DFT results

We ran HSE06 on iridium in an interstitial position in β-Si3N4 (charge +2, spin 1/2, about Ci symmetry, nucleus: Ir with 6 N at 2.26 to 2.54 Å, part of the defect and with the most spin) (remark: transition-metal guests' couplings missed their lab check; much of the isotropic part may be the PAW potential's error; the PAW potential made test molecules' isotropic parts too large; the orbital term is left out, and may be large; the isotropic part lacks core polarization; in a test radical the isotropic part was over 25% off the all-electron value) and found that its A_iso(¹⁹³Ir) is 12.8 MHz.
We ran HSE06 on Ir on Al's site in α-Al2O3 (R-3c) (charge +2, spin 1, about C1 symmetry, nucleus: Ir with 6 O at 1.87 to 1.98 Å, part of the defect and with the most spin) (remark: transition-metal guests' couplings missed their lab check; much of the isotropic part may be the PAW potential's error; the PAW potential made test molecules' isotropic parts too large; the orbital term is left out, and may be large; the isotropic part lacks core polarization; in a test radical the isotropic part was over 25% off the all-electron value) and found that its A_iso(¹⁹³Ir) is -77.3 MHz.